DFT-HSE06 predicts that a pair made of a C substitutional on O and the O vacancy in alpha-quartz SiO2 (P3221) (net spin 0 μB at charge +2 and 1 μB at charge +1) (remark: an unsure charge correction; such values missed their lab check) has an E(q = +2, Req of q = +1) − E(q = +2, Req of q = +2) of 1.09 eV, an electron–phonon coupling strength (Huang–Rhys factor) in charge state +2, from the geometry of charge state +1 of 26, an effective phonon energy ħΩ in charge state +2, along the +2/+1 configuration coordinate of 32 meV, an E(q = +1, Req of q = +2) − E(q = +1, Req of q = +1) of 1.32 eV, an electron–phonon coupling strength (Huang–Rhys factor) in charge state +1, from the geometry of charge state +2 of 29 and an effective phonon energy ħΩ in charge state +1, along the +2/+1 configuration coordinate of 37 meV. r2SCAN ΔSCF on r2SCAN+rVV10 geometries gives an O atom (in H3OSi; bonded to H and Si, and to Hf of the surface) of the adsorbed product of the step O-SiH2(NEt2)* + H2O → O-SiH2(OH)* + HNEt2 (earlier: SiH2(NEt2)2 binds at O-H and loses NEt2 as HNEt2) on surface-hydroxylated m-HfO2(-111) (2.3 OH_t and 2.3 OH_br per nm²) (coverage 0.76 per nm²) (remark: its lab check passed, but had no case like this; the product may have lower forms) an O 1s binding energy (referenced to the vacuum level of the adsorbate-free surface, calibrated to one measured line) of 537.78 eV, a ΔEB(O 1s) relative to the substrate line of 2.57 eV, an initial-state O 1s chemical shift referenced to the substrate signal of 1.06 eV and a core-hole screening contribution to the O 1s BE shift relative to the substrate signal of 1.51 eV. HSE06 on r2SCAN geometries predicts that a Ga atom (bonded to 4 O; 3.04 Å from the defect) at an O vacancy (charge 0; the missing O was bonded to 1 Ga and 2 Zn; nearest metals Ga at 1.5 Å, Zn at 1.5 Å, Zn at 1.9 Å, Ga at 3.0 Å and Zn at 3.3 Å) in a-Ga-Zn-O (cation ratio Ga:Zn = 1:2) (remark: such values missed their lab check; a learned potential made the glass) has a C_Q(⁷¹Ga) of -8.5 MHz. RPBE//r2SCAN+rVV10 gives the ligand transfer F* + Ga(NMe2)3 → NMe2* + GaF(NMe2)2, which hands NMe2 to a top Al atom (originally bonded to 3 O and 3 F) on fluorinated α-Al2O3(0001) with 15.3 F/nm² (1.37 nm² cell) (remark: not checked against measurements; a surface atom is also pulled from its site; the product has a lower form) a ΔEr from isolated reactants to desorbed products of 1.85 eV.